With DFT (PBE), we obtain for V2RuCoSi2 [Pmn21] a cell length a of 3.681 angstrom, a b of 6.029 angstrom, a c of 6.999 angstrom, a mass per unit volume of 6.802 g/cm^3, an average nearest-neighbour interatomic distance of 2.381 angstrom and a minimum first-shell coordination distance d_min of V of 2.534 angstrom.

Calculations on MgCeLuGe2 [Cmmm] with DFT (PBEsol) yield a density of electronic states g(E) within roughly 0.2 eV on either side of the Fermi level of 1.329 states/eV per atom, a spin polarisation in the vicinity of the Fermi level of 61.80 % and a largest on-site spin moment of 0.459 μB.